First-principles data

- PbNdZnTaO6 in F-43m, at p = 20 GPa: PBE net magnetic moment μ 0.30 μB/atom
- CsLuS2O8 in C2/m, +0.5% biaxial strain in the (100) plane: PBE+D3(BJ) strain energy per atom 0.205 meV/atom, mean biaxial stress (tension positive) 0.219 GPa
- ordered BaZr0.5Ti0.5O3 in P4/mmm: PBEsol (remark: doubtful) directionally averaged hole effective mass (harmonic mean) 1.210 m_0
- ordered InP0.75As0.25 in R3m, (0001) plane strained biaxially by +1%: GFN1-xTB (tight binding) strain energy per atom 1.804 meV/atom, mean biaxial stress (tension positive) 1.074 GPa